bare (-111) surface of monoclinic HfO2, surface Hf atom (bonded to 5 O, and to O of the adsorbate; 1.1 Å below the adsorbate-free surface's top heavy atom) beside intact adsorbed EtCOOH, coverage = 0.76/nm2 / r2SCAN on r2SCAN+rVV10 geometries (remark: at best metastable, as a reacted form is lower; a bond of the surface opens) / ground-state Bader charge of Hf 2.62 e / Bader charge of Hf with the core hole (hole charge included) 2.76 e